Formula  Symmetry  Case  Theory  Remark  Result  expt.
AuAlSeTe  I212121, orthorhombic  -  DD-r2SCANH  -  calculated Eg 1.30 eV  -
Cr5Cu  Cmmm  -  r2SCAN  doubtful: the reference from which the result counts may be unsound  heat of formation 0.43 eV/atom  -
Ca4La4IrRu  I4/mmm, tetragonal  -  r2SCAN  -  average volume per atom 36.6 Å³ per atom  -
β-ZrSi  -  +2.4% uniaxial strain along [010], other dimensions held  r2SCAN  -  average nearest-neighbour interatomic distance 2.604 angstrom; minimum first-shell distance around Zr 2.750 angstrom; longest Zr–X distance (X = first-shell neighbor) 2.956 angstrom  -
Cu2SnCl6  R3, rhombohedral  -3% biaxial strain in the (0001) plane  RS-DDH  -  calculated Eg 2.63 eV  -
zinc blende ZnTe  -  +1.2% uniaxial strain along [001]  r2SCAN  -  calculated direct band gap 1.757 eV  unstrained ZnTe (cubic, F-43m): band gap = 2.26 eV (300 K)
Cs2KRbPt2C4  Cm, monoclinic  -3% biaxial strain in the (010) plane  PBEsol  -  softest optical mode frequency at q = 0 (negative if unstable) -28.59 cm^-1  -
LiHfRhSn  F-43m  -  SCAN  -  average electron effective mass 2.20 mₑ  -
AgCuAl4  P4/mcc, tetragonal  on the lattice of IrCuAl4  HSE06  -  calculated Eg 0.00 eV  -
Cd4S3Te  Amm2, orthorhombic  -  LDA  -  heat of formation -0.56 eV/atom  -
Nb2Pd  Fmmm, orthorhombic  -  LDA  -  average volume per atom 16.1 Å³ per atom  -
Zn2SSe  P3m1, trigonal  +2.25% uniaxial strain along [0001], other dimensions held  AM05  -  calculated Eg 1.47 eV  -